orthorhombic ordered PbSe0.2Te0.8 in No. 69, Ga-on-Pb substitution (Ga_Pb) (next to 4 Se and 2 Te), 1 in 15 by DFT-PBE → substitution energy E_sub 1.05 eV
cubic zirconium oxysulfide, Cl-on-S substitution (Cl_S), 1 in 8 by DFT-PBE → substitution energy E_sub 0.69 eV
AlTaCSi in R3m, Ge substituting for Si, 1 in 7 by revTPSS (remark: doubtful: it includes the strain energy of another functional's geometry) → substitution energy E_sub -0.02 eV
SrCd2As2 in P-3m1, Na substituting for Sr, under +1.2% of biaxial strain in the (0001) plane (on the ordered crystal's own axes), 1 in 6 by DFT-PBEsol (remark: doubtful) → substitution energy E_sub 2.15 eV